r2SCAN meta-GGA predicts that Zr3AuZn2 (P4/mmm) has a field gradient Vzz (Au) of -16.2 ×10²¹ V/m², a field gradient's asymmetry (Au) of 0.00, a quadrupole coupling size (Au) of 214 MHz and a highest NQR line (Au) of 107 MHz.

HSE06 hybrid DFT gives La5S8 (I-4) a calculated band gap of 0.1 eV.

r2SCAN meta-GGA gives VSbO2 (C2/m) a Curie temperature of 67 K, a mean field temperature of 106 K, a Curie Weiss temperature of 106 K and a magnon bandwidth of 44 meV.

r2SCAN meta-GGA gives LaIrCN (P4/nmm) a field gradient Vzz (Ir) of 12.9 ×10²¹ V/m² and a field gradient's asymmetry (Ir) of 0.00.

r²SCAN with HSE06 band edges predicts that C(O) in MgSeO4 (Pnma) (site 8d at 0.12 0.05 0.33) has a unpaired electrons (charge 0) of 0.00.

r2SCAN meta-GGA gives AuGa (I4/mcm) a field gradient Vzz (Au) of 38.5 ×10²¹ V/m², a field gradient's asymmetry (Au) of 0.18, a quadrupole coupling size (Au) of 510 MHz and a highest NQR line (Au) of 256 MHz.

r2SCAN meta-GGA predicts that Zn2FeCr3O8 (R-3m) has a Curie Weiss temperature of -262 K.

r²SCAN+rVV10 with HSE06 band edges predicts that a SnO(001) (P4/nmm)/PbS(100) (Fm-3m) stack (remark: this method missed its lab check) has a conduction offset (film less substrate) of -0.13 eV.

r2SCAN meta-GGA predicts that Mo2CrB2 (Immm) has a mean spins with what they induce (Cr) of 0.26 μB.

r2SCAN meta-GGA predicts that Ba4Ag (Fdd2) has a spin polarisation at Fermi level of 33 %.

r2SCAN meta-GGA predicts that V2PtC (R-3m) has a field gradient Vzz (C) of 0.09 ×10²¹ V/m².

r2SCAN meta-GGA gives kieserite (MgSO4·H2O) (at 300 K) a lattice thermal conductivity (a) of 6.3 W/(m K), a lattice thermal conductivity (b) of 5.7 W/(m K) and a lattice thermal conductivity (c) of 5.1 W/(m K).

r2SCAN meta-GGA gives Ca6N3H2 (C2/m) a calculated band gap of 1.0 eV.

r²SCAN+SOC gives Ba4MgSi2N6 (Fddd) a undoped carriers of each sign (900 K) of 2.6e+15 per cm³.

r²SCAN+rVV10 gives the interface between Sn(100) and NaF(001) (rock salt type) a spacing of 3.31 Å.

HSE06 hybrid DFT predicts that Ce2S3F (Ibam) has a calculated band gap of 1.1 eV.